* Mo(110) with half a monolayer of O adsorbed at three-fold hollows in a (2×1) pattern, surface Mo atom (bonded to 2 O and 10 Mo, and to N of the adsorbate; 1.0 Å below the adsorbate-free surface's top heavy atom) beside intact adsorbed imidazole, at a coverage of 0.89/nm²: r2SCAN ΔSCF on r2SCAN+rVV10 geometries (remark: its lab check passed, but had no case like this; at best metastable, as a reacted form is lower) Mo 3d5/2 core-level binding energy (CLBE, Fermi-level reference, aligned to one measured peak) 228.41 eV, Mo 3d5/2 binding energy shift relative to the substrate peak 0.52 eV, initial-state contribution to the Mo 3d5/2 core-level shift relative to the substrate peak 0.59 eV, Mo 3d5/2 core-level shift from the substrate line (final-state part only) -0.07 eV